First-principles data

amorphous HfO2 with 6.7 OH per nm², trimethoxy(propyl)silane adsorbed, 1.19 nm² cell / transition-state theory on HSE06-D3(BJ)//r2SCAN+rVV10 (remark: not checked against measurements; one patch of a glass that a learned potential made) / Arrhenius parameter Ea of molecular desorption at 250 °C: 1.51 eV / base-10 logarithm of the rate constant for desorption of the intact molecule in s⁻¹ at 150 °C: 2.7 / base-10 logarithm of the rate constant for desorption of the intact molecule in s⁻¹ at 250 °C: 6.2 / base-10 logarithm of the rate constant for desorption of the intact molecule in s⁻¹ at 350 °C: 8.5 / base-10 logarithm of the rate constant for desorption of the intact molecule in s⁻¹ at 450 °C: 10.1
amorphous SiO2 with 4.1 OH per nm², MoF6 adsorbed on a full inhibitor layer of butylphosphonic acid (bound by BuPO3H2 + OH* → PC4H10O3* + H2O; 3.4 per nm²), less one molecule per cell,, 1.45 nm² cell / transition-state theory on r2SCAN+rVV10 (remark: not checked against measurements; one patch of a glass that a learned potential made; the slab has a lower form; with estimated vibrations) / Arrhenius parameter Ea of molecular desorption at 400 °C: 1.02 eV / base-10 logarithm of the Arrhenius A factor for non-dissociative desorption in s⁻¹ at 400 °C: 18.0 / base-10 logarithm of the rate constant for desorption of the intact molecule in s⁻¹ at 250 °C: 8.2 / base-10 logarithm of the rate constant for desorption of the intact molecule in s⁻¹ at 400 °C: 10.4 / base-10 logarithm of the rate constant for desorption of the intact molecule in s⁻¹ at 550 °C: 11.8
amorphous Al2O3 with 7.2 OH per nm², trimethylaluminium adsorbed, 1.11 nm² cell / transition-state theory on HSE06-D3(BJ)//r2SCAN+rVV10 (remark: not checked against measurements; includes a surface proton's move; one patch of a glass that a learned potential made; the slab has a lower form) / Arrhenius parameter Ea of molecular desorption at 250 °C: 1.79 eV / base-10 logarithm of the rate constant for desorption of the intact molecule in s⁻¹ at 150 °C: -2.7 / base-10 logarithm of the rate constant for desorption of the intact molecule in s⁻¹ at 250 °C: 1.4 / base-10 logarithm of the rate constant for desorption of the intact molecule in s⁻¹ at 350 °C: 4.2 / base-10 logarithm of the rate constant for desorption of the intact molecule in s⁻¹ at 450 °C: 6.1
bare ruthenium(0001), tricarbonyl(trimethylenemethane)ruthenium adsorbed on a full inhibitor layer of bis(dimethylamino)dimethylsilane (bound by SiMe2(NMe2)2 → SiC6H17N2* + ½ H2; 1.9 per nm²), less one molecule per cell,, 1.57 nm² cell / transition-state theory on rev-vdW-DF2//r2SCAN+rVV10 (remark: not checked against measurements; with estimated vibrations) / Arrhenius parameter Ea of molecular desorption at 250 °C: 2.77 eV / base-10 logarithm of the rate constant for desorption of the intact molecule in s⁻¹ at 150 °C: -14.8 / base-10 logarithm of the rate constant for desorption of the intact molecule in s⁻¹ at 250 °C: -8.5 / base-10 logarithm of the rate constant for desorption of the intact molecule in s⁻¹ at 350 °C: -4.2
bare molybdenum(110), MoO2Cl2 adsorbed on a full inhibitor layer of chlorotrimethylsilane (bound by SiMe3Cl → SiC3H9* + Cl*; 2.0 per nm²), 1.54 nm² cell / transition-state theory on rev-vdW-DF2//r2SCAN+rVV10 (remark: not checked against measurements; the inhibitors move aside, over an unknown barrier; with estimated vibrations) / Arrhenius parameter Ea of molecular desorption at 400 °C: 3.55 eV / base-10 logarithm of the rate constant for desorption of the intact molecule in s⁻¹ at 250 °C: -16.1 / base-10 logarithm of the rate constant for desorption of the intact molecule in s⁻¹ at 400 °C: -8.4 / base-10 logarithm of the rate constant for desorption of the intact molecule in s⁻¹ at 550 °C: -3.6
bare tungsten(110), dimethylbis(methylcyclopentadienyl)hafnium adsorbed on a full inhibitor layer of aniline (bound by aniline → C6H6N* + ½ H2; 2.0 per nm²), less one molecule per cell,, 1.48 nm² cell / transition-state theory on optB88-vdW//r2SCAN+rVV10 (remark: not checked against measurements; with estimated vibrations) / Arrhenius parameter Ea of molecular desorption at 250 °C: 1.01 eV / base-10 logarithm of the rate constant for desorption of the intact molecule in s⁻¹ at 150 °C: 8.1 / base-10 logarithm of the rate constant for desorption of the intact molecule in s⁻¹ at 250 °C: 10.4 / base-10 logarithm of the rate constant for desorption of the intact molecule in s⁻¹ at 350 °C: 12.0
a-Si₃N₄ with 4.3 NH₂/nm² and 4.3 NH/nm², tetrakis(dimethylamido)titanium adsorbed on a full inhibitor layer of acetylacetone (enol) (bound by Hacac + NH2* → C5H7O2* + NH3; 3.4 per nm²), 1.16 nm² cell / transition-state theory on optB88-vdW//r2SCAN+rVV10 (remark: not checked against measurements; one patch of a glass that a learned potential made; the slab has a lower form; with estimated vibrations) / Arrhenius parameter Ea of molecular desorption at 250 °C: 0.86 eV / base-10 logarithm of the rate constant for desorption of the intact molecule in s⁻¹ at 150 °C: 8.5 / base-10 logarithm of the rate constant for desorption of the intact molecule in s⁻¹ at 250 °C: 10.5 / base-10 logarithm of the rate constant for desorption of the intact molecule in s⁻¹ at 350 °C: 11.8
pristine (100) surface of TiN, bis(ethylbenzene)molybdenum adsorbed on a full inhibitor layer of trimethoxy(propyl)silane (bound by Si(nPr)(OMe)3 → SiC5H13O2* + CH3O*; 1.7 per nm²), less one molecule per cell,, 1.78 nm² cell / transition-state theory on optB88-vdW//r2SCAN+rVV10 (remark: not checked against measurements; its electronic state is in doubt; with estimated vibrations) / Arrhenius parameter Ea of molecular desorption at 250 °C: 1.05 eV / base-10 logarithm of the rate constant for desorption of the intact molecule in s⁻¹ at 150 °C: 5.9 / base-10 logarithm of the rate constant for desorption of the intact molecule in s⁻¹ at 250 °C: 8.3 / base-10 logarithm of the rate constant for desorption of the intact molecule in s⁻¹ at 350 °C: 9.9
bare C54-TiSi2(001), HfCl4 adsorbed on a full inhibitor layer of butylphosphonic acid (bound by BuPO3H2 → PC4H10O3* + H*; 3.8 per nm²), less one molecule per cell,, 1.57 nm² cell / transition-state theory on rev-vdW-DF2//r2SCAN+rVV10 (remark: not checked against measurements; the slab has a lower form; with estimated vibrations) / Arrhenius parameter Ea of molecular desorption at 250 °C: 1.53 eV / base-10 logarithm of the rate constant for desorption of the intact molecule in s⁻¹ at 150 °C: -0.6 / base-10 logarithm of the rate constant for desorption of the intact molecule in s⁻¹ at 250 °C: 2.9 / base-10 logarithm of the rate constant for desorption of the intact molecule in s⁻¹ at 350 °C: 5.3
hydroxylated monoclinic ZrO2(-111), with 4.5 bridging OH per nm², H2O adsorbed on a full inhibitor layer of butylphosphonic acid (bound by BuPO3H2 + OH* → PC4H10O3* + H2O; 4.5 per nm²), 1.33 nm² cell / transition-state theory on optB88-vdW//r2SCAN+rVV10 (remark: r2SCAN+rVV10 missed its lab check on layers' densities and losses; the reference surface relaxed to a lower form) / Arrhenius parameter Ea of molecular desorption at 250 °C: 0.33 eV / base-10 logarithm of the rate constant for desorption of the intact molecule in s⁻¹ at 150 °C: 10.9 / base-10 logarithm of the rate constant for desorption of the intact molecule in s⁻¹ at 250 °C: 11.7 / base-10 logarithm of the rate constant for desorption of the intact molecule in s⁻¹ at 350 °C: 12.2 / base-10 logarithm of the rate constant for desorption of the intact molecule in s⁻¹ at 450 °C: 12.5
amorphous TiO₂ surface bearing 4.1 OH groups per nm², HfCl4 adsorbed on a full inhibitor layer of acetylacetone (enol) (bound by Hacac + OH* → C5H7O2* + H2O; 2.0 per nm²), 1.46 nm² cell / transition-state theory on rev-vdW-DF2//r2SCAN+rVV10 (remark: not checked against measurements; one patch of a glass that a learned potential made; with estimated vibrations) / Arrhenius parameter Ea of molecular desorption at 250 °C: 1.57 eV / base-10 logarithm of the rate constant for desorption of the intact molecule in s⁻¹ at 150 °C: -0.3 / base-10 logarithm of the rate constant for desorption of the intact molecule in s⁻¹ at 250 °C: 3.2 / base-10 logarithm of the rate constant for desorption of the intact molecule in s⁻¹ at 350 °C: 5.7
Cu₂O(100) with 5.6 bridging OH/nm² (model of native copper oxide), tetrakis(dimethylamido)hafnium adsorbed on a full inhibitor layer of aniline (bound by aniline + OH* → C6H6N* + H2O; 4.2 per nm²), less one molecule per cell,, 1.43 nm² cell / transition-state theory on optB88-vdW//r2SCAN+rVV10 (remark: not checked against measurements; with estimated vibrations) / Arrhenius parameter Ea of molecular desorption at 250 °C: 1.06 eV / base-10 logarithm of the rate constant for desorption of the intact molecule in s⁻¹ at 150 °C: 6.5 / base-10 logarithm of the rate constant for desorption of the intact molecule in s⁻¹ at 250 °C: 8.9 / base-10 logarithm of the rate constant for desorption of the intact molecule in s⁻¹ at 350 °C: 10.5
disordered RuO2 layer on Ru(0001), with 3.8 OH per nm² (a model of ruthenium's native oxide), tetrakis(dimethylamido)hafnium adsorbed on a full inhibitor layer of aniline (bound by aniline + OH* → C6H6N* + H2O; 3.8 per nm²), less one molecule per cell,, 1.57 nm² cell / transition-state theory on optB88-vdW//r2SCAN+rVV10 (remark: not checked against measurements; its electronic state is in doubt; one patch of a glass that a learned potential made; with estimated vibrations) / Arrhenius parameter Ea of molecular desorption at 250 °C: 1.17 eV / base-10 logarithm of the rate constant for desorption of the intact molecule in s⁻¹ at 150 °C: 5.2 / base-10 logarithm of the rate constant for desorption of the intact molecule in s⁻¹ at 250 °C: 7.9 / base-10 logarithm of the rate constant for desorption of the intact molecule in s⁻¹ at 350 °C: 9.6
amorphous WO₃ with 4.1 OH/nm² (model of the native oxide on W), tricarbonyl(2,3-dimethylbutadiene)ruthenium adsorbed, 1.46 nm² cell / transition-state theory on optB88-vdW//r2SCAN+rVV10 (remark: not checked against measurements; one patch of a glass that a learned potential made) / Arrhenius parameter Ea of molecular desorption at 250 °C: 0.89 eV / base-10 logarithm of the rate constant for desorption of the intact molecule in s⁻¹ at 150 °C: 7.7 / base-10 logarithm of the rate constant for desorption of the intact molecule in s⁻¹ at 250 °C: 9.7 / base-10 logarithm of the rate constant for desorption of the intact molecule in s⁻¹ at 350 °C: 11.1 / base-10 logarithm of the rate constant for desorption of the intact molecule in s⁻¹ at 450 °C: 12.0
bare copper(111), bis(ethylcyclopentadienyl)ruthenium adsorbed on a full inhibitor layer of trichloro(propyl)silane (bound by Si(nPr)Cl3 → SiC3H7Cl2* + Cl*; 2.0 per nm²), less one molecule per cell,, 1.48 nm² cell / transition-state theory on r2SCAN+rVV10 (remark: not checked against measurements; with estimated vibrations) / Arrhenius parameter Ea of molecular desorption at 250 °C: 1.17 eV / base-10 logarithm of the Arrhenius A factor for non-dissociative desorption in s⁻¹ at 250 °C: 18.2 / base-10 logarithm of the rate constant for desorption of the intact molecule in s⁻¹ at 150 °C: 4.3 / base-10 logarithm of the rate constant for desorption of the intact molecule in s⁻¹ at 250 °C: 7.0 / base-10 logarithm of the rate constant for desorption of the intact molecule in s⁻¹ at 350 °C: 8.8